| Crystal | Space group | Case | Functional | Result |
|---|---|---|---|---|
| kesterite Cu2ZnGeS4 | - | Cd atom occupying a Cu lattice site (CdCu) (site 1 of 2), 1 in 8 | PBEsol | substitution energy 0.77 eV |
| monoclinic In2Ga2S3Se | No. 8 | isolated sheet, 2 layers | HSE06+D3 | cleavage energy E_cl 0.20 J/m2 |